Crystal	Space group	System	Functional	Remark	Result
LiBa3Ru2O9	Cmcm	(001) surface, ending in BaO3 over Ru	r²SCAN	-	workfunction 4.4 eV
In3GaN4	Cm	N vacancy, site 2a at 0.43 0 0.1	HSE	further charges may be stable	donor level (+/0) above E_v 1.02 eV; donor level (+/0) below E_c 0.00 eV
hexagonal AlNiHf	P-62m, No. 189	neutral aluminum vacancy defect, Al-rich regime	r²SCAN	ends as Ni on Al's site beside a vacancy of Ni	E_f 2.3 eV
trigonal ordered Ba₀.₅Ca₀.₅AgSb	P-3m1, No. 164	(10-10) facet, terminated by a half layer of BaCa, with AgSb beneath	r²SCAN+rVV10	-	tensile surface stress τ averaged over in-plane directions 0.0 N/m
10H-zinc sulfide	P6₃mc, No. 186	fluorine replacing sulfur, 2b site (1/3, 2/3, 0.18), under the growth conditions most favorable for the defect	r²SCAN with HSE06 band edges	further charges may be stable	energy of defect formation with the Fermi level at the gap centre 0.97 eV
hexagonal AgMgY	P-62m, No. 189	(0001) facet, Y₃Ag-terminated, with Mg₃Ag₂ beneath	r²SCAN	-	workfunction 3.2 eV
cubic NiSr₂O₄	Fd-3m, No. 227	-	r²SCAN+U	-	shortest Ni–O distance 1.86 Å; shortest Sr–O distance 2.50 Å
cubic ordered Mg₀.₁₂₅Cd₀.₈₇₅Te	F-43m, No. 216	antisite cadmium on the tellurium sublattice, Wyckoff 16e, x = 0.62, y = 0.62, z = 0.62	r²SCAN+rVV10 with HSE06 band edges	-	ZPL for capture of a valence-band hole (initial charge state +1) 0.95 eV; E_rel (h⁺ capture at q = +1) 0.29 eV; average vibrational quantum for hole capture by a center of charge +1 12 meV; classical hole capture barrier (q = +1) 0.37 eV; luminescence peak if a centre of charge +1 captures a hole radiatively 0.66 eV; luminescence band width at 300 K for capture of a hole by the defect with charge +1 0.29 eV